Within DFT (r2SCAN), ZrNbNi2Ge4 in P4mm is found to have a reflectance at a wavelength of 450 nm of 54 %, a reflectance at a wavelength of 550 nm of 52 %, a reflectance at a wavelength of 633 nm of 56 % and a reflectance at a wavelength of 650 nm of 56 %.
Within DFT (r2SCAN), tetragonal RhMn$_3$ in I4/mmm is found to have a reflectance at a wavelength of 450 nm of 56 %, a reflectance at a wavelength of 550 nm of 59 %, a reflectance at a wavelength of 633 nm of 59 % and a reflectance at a wavelength of 650 nm of 59 %.
hexagonal CuYO$_3$ in P6$_3$cm was studied in DFT (r2SCAN), where its reflectance at a wavelength of 450 nm equals 11 %, its reflectance at a wavelength of 550 nm equals 33 %, its reflectance at a wavelength of 633 nm equals 35 % and its reflectance at a wavelength of 650 nm equals 36 %.
Within DFT (r2SCAN), cubic MgBi$_3$Ba$_4$O$_{12}$ in Im$\bar{3}$m is found to have a reflectance at a wavelength of 450 nm of 18 %, a reflectance at a wavelength of 550 nm of 15 %, a reflectance at a wavelength of 633 nm of 14 % and a reflectance at a wavelength of 650 nm of 13 %.
Within DFT (r2SCAN), orthorhombic Mo$_3$Ta$_{13}$ in Amm2 is found to have a reflectance at a wavelength of 450 nm of 49 %, a reflectance at a wavelength of 550 nm of 49 %, a reflectance at a wavelength of 633 nm of 50 % and a reflectance at a wavelength of 650 nm of 51 %.
La3Ru4P4 in Immm was studied in DFT (r2SCAN), where its reflectance at a wavelength of 450 nm equals 44 %, its reflectance at a wavelength of 550 nm equals 49 %, its reflectance at a wavelength of 633 nm equals 50 % and its reflectance at a wavelength of 650 nm equals 51 %.
tetragonal Ag$_3$Mg$_2$ in I4/mmm was studied in DFT (r2SCAN), where its reflectance at a wavelength of 450 nm equals 68 %, its reflectance at a wavelength of 550 nm equals 73 %, its reflectance at a wavelength of 633 nm equals 82 % and its reflectance at a wavelength of 650 nm equals 84 %.
Within DFT (r2SCAN), tetragonal MnVAs in P4/nmm is found to have a reflectance at a wavelength of 450 nm of 47 %, a reflectance at a wavelength of 550 nm of 48 %, a reflectance at a wavelength of 633 nm of 51 % and a reflectance at a wavelength of 650 nm of 52 %.
Within DFT (r2SCAN), tetragonal IrCo$_2$Pa in P4/mmm is found to have a reflectance at a wavelength of 450 nm of 53 %, a reflectance at a wavelength of 550 nm of 54 %, a reflectance at a wavelength of 633 nm of 50 % and a reflectance at a wavelength of 650 nm of 50 %.
Within DFT (r2SCAN), orthorhombic ZnBe$_2$Zr$_2$ in Cmmm is found to have a reflectance at a wavelength of 450 nm of 51 %, a reflectance at a wavelength of 550 nm of 52 %, a reflectance at a wavelength of 633 nm of 57 % and a reflectance at a wavelength of 650 nm of 58 %.
Within DFT (r2SCAN), tetragonal Nb$_2$TaB$_2$ in P4/mbm is found to have a reflectance at a wavelength of 450 nm of 52 %, a reflectance at a wavelength of 550 nm of 54 %, a reflectance at a wavelength of 633 nm of 53 % and a reflectance at a wavelength of 650 nm of 53 %.
orthorhombic GaNiTb in Pnma was studied in DFT (r2SCAN), where its reflectance at a wavelength of 450 nm equals 46 %, its reflectance at a wavelength of 550 nm equals 54 %, its reflectance at a wavelength of 633 nm equals 56 % and its reflectance at a wavelength of 650 nm equals 56 %.
Within DFT (r2SCAN), HfZr2Ni in Cmcm is found to have a reflectance at a wavelength of 450 nm of 55 %, a reflectance at a wavelength of 550 nm of 58 %, a reflectance at a wavelength of 633 nm of 60 % and a reflectance at a wavelength of 650 nm of 61 %.
hexagonal SnHf$_3$ in P6$_3$/mmc was studied in DFT (r2SCAN), where its reflectance at a wavelength of 450 nm equals 49 %, its reflectance at a wavelength of 550 nm equals 50 %, its reflectance at a wavelength of 633 nm equals 55 % and its reflectance at a wavelength of 650 nm equals 55 %.
orthorhombic TaHf$_3$C$_4$ in Cmmm was studied in DFT (r2SCAN), where its reflectance at a wavelength of 450 nm equals 38 %, its reflectance at a wavelength of 550 nm equals 38 %, its reflectance at a wavelength of 633 nm equals 32 % and its reflectance at a wavelength of 650 nm equals 31 %.
Within DFT (r2SCAN), Y2Ir2In in Immm is found to have a reflectance at a wavelength of 450 nm of 46 %, a reflectance at a wavelength of 550 nm of 42 %, a reflectance at a wavelength of 633 nm of 47 % and a reflectance at a wavelength of 650 nm of 48 %.
monoclinic IrY$_3$Si$_3$ in C2/m was studied in DFT (r2SCAN), where its reflectance at a wavelength of 450 nm equals 42 %, its reflectance at a wavelength of 550 nm equals 42 %, its reflectance at a wavelength of 633 nm equals 39 % and its reflectance at a wavelength of 650 nm equals 40 %.
Within DFT (r2SCAN), tetragonal AuZr$_2$Sb$_3$ in P$\bar{4}$m2 is found to have a reflectance at a wavelength of 450 nm of 45 %, a reflectance at a wavelength of 550 nm of 42 %, a reflectance at a wavelength of 633 nm of 50 % and a reflectance at a wavelength of 650 nm of 52 %.
Within DFT (r2SCAN), Ba3Ag2In4 in C2/m is found to have a reflectance at a wavelength of 450 nm of 43 %, a reflectance at a wavelength of 550 nm of 55 %, a reflectance at a wavelength of 633 nm of 59 % and a reflectance at a wavelength of 650 nm of 58 %.
Within DFT (r2SCAN), tetragonal Pt$_4$Ac$_2$LiSi$_3$ in P$\bar{4}$m2 is found to have a reflectance at a wavelength of 450 nm of 39 %, a reflectance at a wavelength of 550 nm of 48 %, a reflectance at a wavelength of 633 nm of 50 % and a reflectance at a wavelength of 650 nm of 49 %.
orthorhombic GaLu$_3$Se$_2$ in Immm was studied in DFT (r2SCAN), where its reflectance at a wavelength of 450 nm equals 34 %, its reflectance at a wavelength of 550 nm equals 36 %, its reflectance at a wavelength of 633 nm equals 39 % and its reflectance at a wavelength of 650 nm equals 40 %.
tetragonal BiAu$_2$Pd in P4/mmm was studied in DFT (r2SCAN), where its reflectance at a wavelength of 450 nm equals 55 %, its reflectance at a wavelength of 550 nm equals 59 %, its reflectance at a wavelength of 633 nm equals 61 % and its reflectance at a wavelength of 650 nm equals 62 %.
Within DFT (r2SCAN), hexagonal InBa$_3$ in P6$_3$/mmc is found to have a reflectance at a wavelength of 450 nm of 46 %, a reflectance at a wavelength of 550 nm of 45 %, a reflectance at a wavelength of 633 nm of 48 % and a reflectance at a wavelength of 650 nm of 50 %.
Within DFT (r2SCAN), tetragonal MoNb$_2$Ta in P4/mmm is found to have a reflectance at a wavelength of 450 nm of 56 %, a reflectance at a wavelength of 550 nm of 56 %, a reflectance at a wavelength of 633 nm of 58 % and a reflectance at a wavelength of 650 nm of 58 %.